DFT results

formula  space group  theory  electron band mass [m0]
tetragonal HfZr3O8  I-42m  PBEsol  0.79